Calculated properties

DFT-r2SCAN gives F trapped at a vacancy of B in HfB2 [P6/mmm] (remark: not checked against measurements) a common logarithm of the vacancy content per matrix atom that puts half of the F in F–vacancy complexes at 100 °C of -44.3, a common logarithm of the vacancy content per matrix atom that puts half of the F in F–vacancy complexes at 400 °C of -24.8 and a common logarithm of the vacancy content per matrix atom that puts half of the F in F–vacancy complexes at 800 °C of -15.7. DFT-r2SCAN gives one F atom captured by the Ir monovacancy in iridium monosilicide [Pnma] (remark: not checked against measurements) a common logarithm of the vacancy content per matrix atom that puts half of the F in F–vacancy complexes at 100 °C of -32.4, a common logarithm of the vacancy content per matrix atom that puts half of the F in F–vacancy complexes at 400 °C of -17.9 and a common logarithm of the vacancy content per matrix atom that puts half of the F in F–vacancy complexes at 800 °C of -11.2. r2SCAN+rVV10 on rescaled r2SCAN geometries predicts that F trapped at a vacancy of C in VC [Fm-3m] (remark: not checked against measurements; run without spin, though r2SCAN would give the crystal moments) has a common logarithm of the vacancy content per matrix atom that puts half of the F in F–vacancy complexes at 100 °C of -37.7, a common logarithm of the vacancy content per matrix atom that puts half of the F in F–vacancy complexes at 400 °C of -20.7 and a common logarithm of the vacancy content per matrix atom that puts half of the F in F–vacancy complexes at 800 °C of -12.8. r2SCAN+rVV10 on rescaled r2SCAN geometries gives one F atom captured by the W monovacancy in ditungsten carbide [P-31m] (remark: not checked against measurements) a common logarithm of the vacancy content per matrix atom that puts half of the F in F–vacancy complexes at 100 °C of -26.8, a common logarithm of the vacancy content per matrix atom that puts half of the F in F–vacancy complexes at 400 °C of -14.9 and a common logarithm of the vacancy content per matrix atom that puts half of the F in F–vacancy complexes at 800 °C of -9.4. RPBE on rescaled r2SCAN geometries predicts that one F atom captured by the Nb monovacancy in niobium nitride [P-6m2] (remark: not checked against measurements) has a common logarithm of the vacancy content per matrix atom that puts half of the F in F–vacancy complexes at 100 °C of -38.7, a common logarithm of the vacancy content per matrix atom that puts half of the F in F–vacancy complexes at 400 °C of -21.9 and a common logarithm of the vacancy content per matrix atom that puts half of the F in F–vacancy complexes at 800 °C of -14.1. RPBE on rescaled r2SCAN geometries gives F trapped at a vacancy of Al in PtAl2 [Fm-3m] (remark: not checked against measurements; the lowest interstitial has a host atom off its site, which may take a high barrier to reach; in the undisturbed crystal it would dissolve less, bind to vacancies more strongly and perhaps move faster) a common logarithm of the vacancy content per matrix atom that puts half of the F in F–vacancy complexes at 100 °C of -5.1, a common logarithm of the vacancy content per matrix atom that puts half of the F in F–vacancy complexes at 400 °C of -2.9 and a common logarithm of the vacancy content per matrix atom that puts half of the F in F–vacancy complexes at 800 °C of -1.9.